Calculated properties

With r2SCAN with semicore states, we obtain for a Zn atom (bonded to 4 O at 1.93 to 2.08 Å) in amorphous InGaZnO₄ with a low mass density of 4.75 g cm⁻³ (sample 1, generated by quenching, no defect introduced) (remark: such values missed their lab check; a learned potential made the glass) a C_Q (e²qQ/h) of ⁶⁷Zn of 23.2 MHz.